Within r²SCAN, an In atom (bonded to 5 O; to 6 O without the defect; 3.03 Å from the defect) at an O vacancy with one H 3.5 Å away (charge -1; as H on metal; the missing O was bonded to 3 In and 1 Zn; the metals nearest to the vacant site are Zn at 1.5 Å, Zn at 1.7 Å, Zn at 1.8 Å, Zn at 2.4 Å and Zn at 3.2 Å) in InGaZnO4 in the amorphous phase (remark: such values missed their lab check, which had only other elements; a learned potential made the glass; metals trap two of the electrons, and in HSE06 such forms are almost never as stable as charge +1; includes a lasting rearrangement of the glass) is found to have a quadrupole coupling C_Q of ¹¹⁵In of -252 MHz and a field-gradient asymmetry η of 0.82.

Within HSE, near-interfacial V_O in an amorphous La2O3/HfO2 bilayer, both layers amorphous (with the Fermi level at the a-La2O3 VBM and O2 molecules as reference state, 0.4 Å into a-HfO2 from interface 2, bonds to 3 hafnium and 1 lanthanum) (remark: one site in one model; not converged with the cell's size; a lower structure may be missing; not checked against measurements) is found to have a formation energy (charge +2) of -0.93 eV.

Cl diffusion along the coincidence interface of Cu(111) with N-terminated wurtzite AlN(000-1) (13:9 coincidence cell, rotation angle 13.9°, AlN strained by -2.2% and -2.2%) was studied in r²SCAN (remark: this method missed its lab check; an idealized interface; the cell's two interfaces act on each other across the thin layer), where its activation energy including any defect formation (along [-101]) equals 0.72 eV, its activation energy including any defect formation (along [1-21]) equals 0.72 eV, its activation energy in the easiest direction minus the bulk's equals -0.72 eV and its activation energy in the easiest direction minus the bulk's, plus the segregation energy equals -2.30 eV.

Within rev-vdW-DF2, the reaction SiBr3* → SiBr2* + Br* on Sc/Si-terminated ScSi(010) (axes c < a < b) (remark: further bonds break past the saddle) is found to have a Si-Br distance in the transition state (breaking bond) of 2.82 Å, a magnitude of the transition state's imaginary frequency (rigid slab) of 53 cm-1, a net Bader charge on the adsorbate in the transition state of -1.27 e and a zero-point correction to the forward barrier of -0.01 eV.

Within HSE06 on r²SCAN geometries, a Ga atom (bonded to 4 O; 2.58 Å from the defect) at interstitial H (charge -1; as a hydroxyl; nearest metals Zn at 2.5 Å, Zn at 2.5 Å, Ga at 2.6 Å, Ga at 2.6 Å and Ga at 2.9 Å) in amorphous 1:2:1 indium-gallium-zinc oxide (remark: such values missed their lab check; a learned potential made the glass; metals trap two of the electrons, and in HSE06 such forms are almost never as stable as charge +1; includes a lasting rearrangement of the glass) is found to have a quadrupole coupling C_Q of ⁷¹Ga of 30.2 MHz.

Within LAK on r²SCAN geometries, a Ga atom (bonded to 4 O; 3.32 Å from the defect) at an O vacancy (charge 0; the missing O was bonded to 2 Ga and 1 Zn; nearest metals Zn at 1.3 Å, Ga at 1.5 Å, Ga at 2.9 Å, Ga at 3.2 Å and Ga at 3.3 Å) in amorphous 1:4:1 indium-gallium-zinc oxide (remark: such values missed their lab check; a learned potential made the glass) is found to have a quadrupole coupling C_Q of ⁷¹Ga of -22.1 MHz.

The band of the antisymmetric Zn-O stretch of O bonded to four Zn (8 modes per cell) on fluorinated wurtzite ZnO(10-10), with 11.9 F per nm² (supercell cross-section 1.3 nm²) was studied in r²SCAN+rVV10 (remark: not checked against measurements), where its infrared intensity (per cell, field normal to the surface) equals 100 km/mol.

A C atom (in C2H2; bonded to H and C, and to Cl of the surface) of reacted C2H2 (turned into C2H2Cl (with Cl from the slab, on Si)) on Cl-terminated Si(100)-(2×1) (one Cl per dimer atom) (coverage = 0.85/nm2) was studied in HSE06 ΔSCF on r²SCAN+rVV10 geometries (remark: not checked against measurements; other products may be lower; less sure, as electrons probably drifted into a level that the hole pulls down), where its core-level C 1s binding-energy shift (relative to C bonded to H and C in gaseous C2H2) equals -0.52 eV.

Within r²SCAN on r²SCAN+rVV10 geometries, the reaction Si-H + HBr → Si-Br + H2 of one molecule with one Si-H bond in a-Si:H with C_H = 10 at.% (simulation cell: H12Si108) (single Si–H bond (1.49 Å) chosen for a low TS energy, attacked Si with neighbours H at 1.49, Si at 2.37, Si at 2.42, Si at 2.48 Å, leaving H with 1 Si neighbours) (remark: not checked against measurements; a learned potential made the glass; some cells of the glass have a lower form) is found to have an energy of the molecule beside the bond before it reacts (relative to the free gas and the empty glass) of 0.22 eV.

the aqueous cleavage of the Si-N bond of Si(OSi(OH)3)(OH)2-NHSiH3 (a cluster model of nitride with silica on it) by HO2⁻ (keeping its O-O bond) (3 further explicit waters, etchant at 1 mol/L, associative path) was studied in ωB97M-V/SMD//B3LYP-D4 (remark: this method missed its lab check), where its electronic energy of the product complex relative to the separated reactants equals -108.1 kJ/mol.

Within r²SCAN, an O atom (bonded to 3 In and 1 Zn; 3.84 Å from the defect) at interstitial H (charge +1; as a hydroxyl; nearest metals Zn at 2.5 Å, In at 2.5 Å, In at 2.8 Å, In at 2.9 Å and Ga at 2.9 Å) in amorphous 3:1:2 indium-gallium-zinc oxide (remark: not checked against measurements; a learned potential made the glass; without the cell's charged background, about 0.2 eV higher per unit of positive charge; with the core hole its sign may differ) is found to have an initial-state O 1s binding-energy shift (relative to its element's mean in the defect-free film) of 0.04 eV and an initial-state O 1s binding-energy shift (relative to the same atom without the defect) of 0.15 eV.

Within DFT-LDA, polar orthorhombic (Pca21) ZrO2 with Lu on 6.25% of the cation sites and compensating vacancies on 1.56% of the O sites ((111) film at 0% biaxial strain, one quasi-random Zr30Lu2O63 cell, uniform polarization reversal with the polar and spacer layers swapping roles) (remark: the same calculation in r2SCAN+rVV10 missed its lab check; real films switch at far lower fields) is found to have an intrinsic coercive field from the path's steepest slope (forward) of 8.4 MV/cm and an intrinsic coercive field from the path's steepest slope (backward) of 6.7 MV/cm.

N on O's site next to a vacancy of O in ZrSiO4 (space group I41/amd) (charge 0, spin 1/2, about Cs symmetry, nucleus: Si with 4 O at 1.63 to 1.65 Å, 5.54 Å from the atom with the most spin) was studied in r²SCAN on HSE06 geometries (remark: this charge is never the stable one), where its net spin on the atom (in its Voronoi cell) equals 0.003 electrons.

the aqueous cleavage of the Si-N bond of Si(OSiH3)(NH2)2-NHSiH3 (a cluster model of silicon oxynitride) by H3PO4 with H3O⁺ (3 further explicit waters, etchant at 1 mol/L, its parts already together, an alternative to the lowest path found, associative path) was studied in LC-ωPBE-D3(BJ)/SMD//B3LYP-D4 (remark: this method missed its lab check; ωB97M-V's Si-N barriers are far below those from measured etch rates), where its Gibbs energy barrier at 25 °C (largest rise from the reactants or any minimum reached first) equals 42.3 kJ/mol.

Platinum incorporated on the silicon sublattice in 3C-carborundum (space group F-43m, #216) (3C polytype, charge -1, spin 3/2, about Td symmetry, nucleus: Pt with 4 C at 2.07 Å, part of the defect and with the most spin) was studied in PBEsol on HSE06 geometries, where its net spin on the atom (in its Voronoi cell) equals 0.585 electrons.

Within GGA-PBEsol, wurtzite Al0.75Sc0.25N with 8.33% Si on the cation sublattice and 8.33% C on the anion sublattice (0 GPa, one Al32Sc12Si4C4N44 quasirandom supercell, lowest of the unconstrained ferroelectric switching paths found, 48 formula units) (remark: not checked against measurements) is found to have a switching barrier of 80.5 meV per formula unit.

Within r²SCAN on HSE06 geometries, a defect pair of zirconium incorporated on the aluminum sublattice and gallium incorporated on the aluminum sublattice in α-aluminium oxide (charge 0, spin 1/2, about C1 symmetry, nucleus: O with 2 Al at 1.82 to 1.86 Å, 1 Ga at 2.07 Å and 1 Zr at 2.19 Å, 2.19 Å from the atom with the most spin) (remark: this charge is never the stable one; in a test radical the isotropic part was over 25% off the all-electron value) is found to have an isotropic ¹⁷O hyperfine coupling a of -12.3 MHz and an axial ¹⁷O hyperfine coupling b (A∥ = a + 2b) of -3.73 MHz.

isolated Ir atom on free-standing monolayer h-BN with a four-atom hole (one N and its 3 neighbours) passivated by one H on each of its 6 rim atoms was studied in r²SCAN+rVV10 (remark: this method missed its lab check), where its energy relative to the free atom (at the transition state for passing through) equals -0.80 eV and its energy relative to an adatom on the pristine sheet (at the transition state for passing through) equals 0.27 eV.

Within r²SCAN+rVV10//rev-vdW-DF2, the cleavage of HI* to H* + I* on Rh(111) with a preadsorbed Cl adlayer of areal density 7.0 nm⁻² (cell cross-section 1.01 nm^2) (remark: the same calculation in rev-vdW-DF2 missed its lab check on clean surfaces' barriers; the slab's lower magnetic state isn't used) is found to have a reverse activation barrier from the separately adsorbed products of 1.19 eV.

Within r²SCAN molecular dynamics, one impact of a neutral 50 eV Ar atom on α-cristobalite SiO2 (101), 4.9 OCH3 nm⁻² (θi = 0°, impact parameters 2.00 Å to H (1.9 Å above the top) and 1.51 Å to H (0.6 Å above the top), T = 0 K, depth zero at the host's topmost atom and positive inward) (remark: one trajectory, not a mean) is found to have a distance from the projectile to its nearest atom (at 0.8 fs) of 2.99 Å, a distance from the projectile to its nearest atom (at 5 fs) of 2.54 Å, a distance from the projectile to its nearest atom (at 9.2 fs) of 2.22 Å, a distance from the projectile to its nearest atom (at 13.4 fs) of 2.10 Å, a distance from the projectile to its nearest atom (at 17.6 fs) of 1.83 Å and a distance from the projectile to its nearest atom (at 21.9 fs) of 1.72 Å.

A defect pair of lithium incorporated on the gallium sublattice and aluminum incorporated on the gallium sublattice in gallium mononitride (GaN) (charge 0, spin 1, about C1 symmetry, nucleus: Li with 4 N at 1.92 to 2.32 Å, part of the defect, 2.27 Å from the atom with the most spin) was studied in HSE, where its net p spin on the atom (in its PAW sphere) equals 0.006 electrons.

A defect pair of interstitial hydrogen and silicon incorporated on the lanthanum sublattice in hexagonal lanthanum(III) oxide (space group P-3m1, #164) (charge +1, spin 1/2, about C1 symmetry, nucleus: La with 7 O at 2.34 to 2.75 Å, 6.74 Å from the atom with the most spin) was studied in DD-PBE0 on HSE06 geometries (remark: this charge is never the stable one; probably depends on the cell's size), where its net spin on the atom (in its Voronoi cell) equals 0.005 electrons.

Within r²SCAN, an O atom (bonded to 2 Ga and 2 Zn; to 1 Ga and 2 Zn without the defect; 2.95 Å from the defect) at interstitial H (charge -1; as H on metal; nearest metals Ga at 1.5 Å, Ga at 2.6 Å, Zn at 2.9 Å, Zn at 3.0 Å and Ga at 3.1 Å) in amorphous ternary oxide containing gallium and zinc in a mole ratio of 1 to 2 (remark: not checked against measurements; a learned potential made the glass; usually not the lowest form at this charge; includes a lasting rearrangement of the glass; without the cell's charged background, about 0.2 eV higher per unit of positive charge; with the core hole its sign may differ) is found to have an initial-state O 1s binding-energy shift (relative to its element's mean in the defect-free film) of 0.44 eV and an initial-state O 1s binding-energy shift (relative to the same atom without the defect) of 0.45 eV.

W(CO)6 adsorbed on the clean β-Si3N4(0001) surface (non-dissociative adsorption, θ = 0.67 nm⁻²) was studied in r²SCAN+rVV10 (remark: the surface is metastable, as it has a lower form), where its shortest bond from adsorbate O to surface Si equals 1.63 Å, its shortest bond from adsorbate C to surface N equals 1.40 Å, its largest change in C-O bond length on adsorption equals 0.245 Å and its largest change in W-C bond length on adsorption equals 0.069 Å.